{"formula": "Cd1 Mg1 Se2", "sg": "Cm", "xc": "HSE06", "volume per atom [Å³ per atom]": 28}
{"formula": "Zn3CdHg4Te8", "sg": "Cm", "xc": "PET-OMAD-S (machine-learned potential)", "volume per atom [Å³ per atom]": 32}
{"formula": "As1 Bi3 Ga3 In1", "sg": "Pmm2", "xc": "GGA-PBEsol", "volume per atom [Å³ per atom]": 31}
{"formula": "Ba3 Ca1 La2 Nb2 O12", "sg": "Pm", "xc": "HSE06", "volume per atom [Å³ per atom]": 16}
{"formula": "VW", "sg": "P4/nmm", "xc": "GGA-PBEsol", "volume per atom [Å³ per atom]": 14}
{"formula": "RuPtNi2", "sg": "P4/mmm", "xc": "r²SCAN", "volume per atom [Å³ per atom]": 12}
{"formula": "Mg3 Sn3 Ta1 Zn3 Zr2", "sg": "P-1", "xc": "r²SCAN", "volume per atom [Å³ per atom]": 19}
{"formula": "Ag2 Al6 Ga1", "sg": "C2/m", "xc": "r²SCAN", "volume per atom [Å³ per atom]": 17}
{"formula": "Bi4 Ir4 S3 Te1", "sg": "R3", "xc": "GGA-PBEsol", "volume per atom [Å³ per atom]": 20}
{"formula": "Hf2Ta2GaSi", "sg": "C2", "xc": "GGA-PBEsol", "volume per atom [Å³ per atom]": 17}
{"formula": "Cd2 O1 Se1", "sg": "I-42d", "xc": "HSEsol", "volume per atom [Å³ per atom]": 21}
{"formula": "Cu2 Sr2 Zn1", "sg": "Immm", "xc": "GGA-PBEsol", "volume per atom [Å³ per atom]": 24}
{"formula": "Mg2 Pd4 Sn3", "sg": "C2/m", "xc": "GGA-PBEsol", "volume per atom [Å³ per atom]": 18}
{"formula": "Ag3 Si1 Te4", "sg": "Pmn21", "xc": "GGA-PBEsol", "volume per atom [Å³ per atom]": 29}
{"formula": "Ga2 In1 La4", "sg": "R-3m", "xc": "GGA-PBEsol", "volume per atom [Å³ per atom]": 29}
{"formula": "Pd4 Rh1", "sg": "C2/m", "xc": "GGA-PBEsol", "remark": "doubtful: it relaxed to a cell whose proportions differ from the given one's by over 8%", "volume per atom [Å³ per atom]": 14}
{"formula": "Mg2 S2 Se1 Zn1", "sg": "Cmc21", "xc": "r²SCAN", "volume per atom [Å³ per atom]": 23}
{"formula": "Au1 Ir1 Sn4", "sg": "P4/mmm", "xc": "r²SCAN", "volume per atom [Å³ per atom]": 23}
{"formula": "KGaSe2", "sg": "C2/c", "xc": "HSE06", "volume per atom [Å³ per atom]": 31}
{"formula": "Pb3STe2", "sg": "C2/m", "xc": "GGA-PBEsol", "volume per atom [Å³ per atom]": 31}
{"formula": "Y2Al3S6", "sg": "C2", "xc": "r²SCAN", "volume per atom [Å³ per atom]": 20}
{"formula": "InAl2N3", "sg": "Imm2", "xc": "r²SCAN", "volume per atom [Å³ per atom]": 12}
{"formula": "Cr1 Mo2 W1", "sg": "P4mm", "xc": "r²SCAN", "volume per atom [Å³ per atom]": 15}
{"formula": "Ag2 Se5 Sr2 Zr1", "sg": "C2/m", "xc": "GGA-PBEsol", "volume per atom [Å³ per atom]": 24}